First-principles data

compound  space group  case  theory  result
Ca3NiO4F  I4/mcm  -  PBE+U  a-axis length 6.415 Å; c 11.07 Å
ZrTaSi$_{4}$  C2/m, No. 12  -  SevenNet-0 (machine-learned potential)  cell volume per atom 15.9 Å3/atom
In2SeS  P-6m2  -1.6% biaxial strain in the (0001) plane  PBE+D3  directionally averaged hole effective mass (harmonic mean) 0.221 mₑ; energy difference ΔE with respect to the unstrained lattice 3.795 meV/atom; mean in-plane stress (negative in compression) -1.345 GPa
Mn$_{2}$IrC$_{2}$  Cmcm, No. 63  -  DFT-PBE  formation enthalpy 0.33 eV per atom
V$_{5}$B$_{4}$C$_{2}$  Cmmm, No. 65  -  DFT-PBE  a-axis length 2.884 Å; lattice constant b 21.01 Å; c 3.078 Å
magnesium germanium nitride  P3m1, No. 156  -  DFT-r2SCAN  CBM effective mass 0.16 mₑ
Pb$_{2}$TaTiO$_{6}$  Fm-3m, No. 225  -  MACE-MPA-0 (machine-learned potential)  speed of sound (longitudinal, polycrystalline) 5.129 km/s; aggregate shear-wave velocity V$_{S}$ 2.642 km/s; Debye temperature from elastic constants 372.1 K
Sc$_{5}$YN$_{6}$  C2/m, No. 12  -  DFT-PBE  average Y-site bond length (6 nearest neighbors) 2.356 Å